Computed values

1. oxygen vacancy (V_O) close to the interface between amorphous SiO2 and amorphous InGaZnO4 (model 2), 5.4 Å into the amorphous SiO2 from interface 1, total charge 0, reaction: Si-Si + HF → Si-F + H-Si: r²SCAN (remark: one path at one site in one model; not checked against measurements) relative energy of the initial state (zero: separated neutral site and HF gas molecule) -0.47 eV, energy at the top of the minimum-energy path relative to the unreacted neutral site and isolated HF 1.48 eV, relative energy of the final state (zero: separated neutral site and HF gas molecule) -1.37 eV
2. a regular Ge-Ge bond near the interface of GeO2 on Ge(001), 1.1 Å into the Ge from interface 1, total charge 0, reaction: Ge-Ge + HF → Ge-F + H-Ge: HSE (remark: one path at one site in one model; not checked against measurements) relative energy of the initial state (zero: separated neutral site and HF gas molecule) -0.08 eV, energy at the top of the minimum-energy path relative to the unreacted neutral site and isolated HF 2.60 eV, relative energy of the final state (zero: separated neutral site and HF gas molecule) 1.33 eV